Task: estimate the DFT (PBEsol) result for CsN3 (cesium azide) (R-3m).
Answer: G_H 2.81 GPa, polycrystalline Young's modulus (Hill) 7.90 GPa, C11 16.54 GPa, C12 9.27 GPa and C13 12.55 GPa

Task: estimate the PET-MAD-S 1.6 (machine-learned potential) result for Cd3Al2GaSb3Te3 (Cm).
Answer: G_H 20.33 GPa, polycrystalline Young's modulus (Hill) 52.70 GPa, highest Γ-point phonon frequency of the simulation cell 294.5 cm^-1, alloy formation enthalpy from the R3m parent compounds CdAlSbTe and CdGaSbTe 1.603 meV/atom, VRH Poisson's ratio 0.296 and v_L (polycrystal) 3.666 km/s

Q: What does DFT (PBEsol) give for Sn2PbSiO8 (Cmmm)?
A: The G_H is 90.33 GPa, the polycrystalline Young's modulus (Hill) is 234.4 GPa, the VRH Poisson's ratio is 0.298, the v_L (polycrystal) is 6.556 km/s and the polycrystalline transverse sound velocity is 3.519 km/s.

Q: What does PET-OMAD-S (machine-learned potential) give for ScPtP (P-6m2)?
A: The G_H is 48.85 GPa, the polycrystalline Young's modulus (Hill) is 129.9 GPa, the C11 is 287.0 GPa, the C12 is 191.7 GPa, the C13 is 89.51 GPa and the C33 is 97.53 GPa.

Q: What does PET-MAD-S 1.6 (machine-learned potential) give for Hf2ScCu3Al6 (C2/m)?
A: The G_H is 70.55 GPa, the polycrystalline Young's modulus (Hill) is 172.7 GPa, the highest Γ-point phonon frequency of the simulation cell is 392.8 cm^-1, the alloy formation enthalpy from the P4/mmm parent compounds HfCuAl2 and ScCuAl2 is -6.550 meV/atom, the VRH Poisson's ratio is 0.224 and the v_L (polycrystal) is 5.470 km/s.

Task: estimate the PET-OMAD-S (machine-learned potential) result for AgInSb (Ima2).
Answer: G_H 15.26 GPa, polycrystalline Young's modulus (Hill) 42.60 GPa, VRH Poisson's ratio 0.396, v_L (polycrystal) 3.232 km/s, polycrystalline transverse sound velocity 1.343 km/s and Θ_D (elastic) 160.2 K

Q: What does DFT (PBEsol) give for LiSrSb (P4/nmm)?
A: The G_H is 25.19 GPa, the polycrystalline Young's modulus (Hill) is 61.22 GPa, the C11 is 77.09 GPa, the C12 is 14.20 GPa and the C13 is 24.01 GPa.

Q: What does PET-OMat-S (machine-learned potential) give for AlB2N2P (I-4m2)?
A: The G_H is 166.2 GPa, the polycrystalline Young's modulus (Hill) is 391.1 GPa, the C11 is 444.5 GPa, the C12 is 31.62 GPa, the C13 is 116.0 GPa and the C33 is 401.1 GPa.

Task: estimate the PET-MAD-S 1.6 (machine-learned potential) result for KSrRhF6 (P312).
Answer: G_H 16.97 GPa, polycrystalline Young's modulus (Hill) 46.05 GPa, C11 82.63 GPa, C12 55.96 GPa, C13 45.98 GPa and C33 51.28 GPa

Q: What does PET-OMat-S (machine-learned potential) give for Hf3Sc2Zn (P4/mmm)?
A: The G_H is 37.23 GPa, the polycrystalline Young's modulus (Hill) is 96.87 GPa, the C11 is 126.1 GPa, the C12 is 52.66 GPa, the C13 is 64.22 GPa and the C33 is 114.8 GPa.

Task: estimate the PET-OMat-S (machine-learned potential) result for LaSi2NbO8 (I-4m2).
Answer: G_H 60.49 GPa, polycrystalline Young's modulus (Hill) 162.1 GPa, C11 295.1 GPa, C12 49.19 GPa, C13 117.8 GPa and C33 405.9 GPa

Q: What does PET-OMat-S (machine-learned potential) give for SrAl2Y (Fm-3m)?
A: The G_H is 23.45 GPa, the polycrystalline Young's modulus (Hill) is 59.66 GPa, the C11 is 53.53 GPa, the C12 is 38.63 GPa, the C44 is 48.02 GPa and the VRH Poisson's ratio is 0.272.

Task: estimate the DFT (PBEsol) result for CaAg2SiSeS3 (P1).
Answer: G_H 12.46 GPa, polycrystalline Young's modulus (Hill) 34.28 GPa, highest Γ-point phonon frequency of the simulation cell 503.9 cm^-1, alloy formation enthalpy from the I222 parent compounds CaAg2SiSe4 and CaAg2SiS4 2.802 meV/atom, VRH Poisson's ratio 0.376 and v_L (polycrystal) 3.730 km/s

Task: estimate the MACE-MPA-0 (machine-learned potential) result for Cu2GeSSe2 (Cmc2_1).
Answer: G_H 22.20 GPa, polycrystalline Young's modulus (Hill) 59.16 GPa, VRH Poisson's ratio 0.332, v_L (polycrystal) 4.154 km/s, polycrystalline transverse sound velocity 2.081 km/s and Θ_D (elastic) 251.8 K

Q: What does PET-OMat-S (machine-learned potential) give for ZrPtRuZn (F-43m)?
A: The G_H is 66.82 GPa, the polycrystalline Young's modulus (Hill) is 178.0 GPa, the C11 is 236.1 GPa, the C12 is 146.3 GPa, the C44 is 87.21 GPa and the VRH Poisson's ratio is 0.332.

Q: What does SevenNet-l3i5 (machine-learned potential) give for Ta4CuAl3 (P3m1)?
A: The G_H is 14.19 GPa, the polycrystalline Young's modulus (Hill) is 41.15 GPa, the C11 is 142.6 GPa, the C12 is 137.6 GPa, the C13 is 112.5 GPa and the C33 is 230.4 GPa.